Formula  Case  Functional  Minimum V-Cu distance between adsorbate V and surface Cu [Å]  Minimum Cl-Cu distance between adsorbate Cl and surface Cu [Å]  Minimum O-Cu distance between adsorbate O and surface Cu [Å]  Maximum adsorption-induced V–Cl bond length change [Å]  Maximum adsorption-induced V–O bond length change [Å]
VOCl3 on the bare copper (111) surface  adsorbed as the whole molecule, 1.14 per square nanometre  r2SCAN+rVV10  2.66  2.38  2.02  0.349  0.066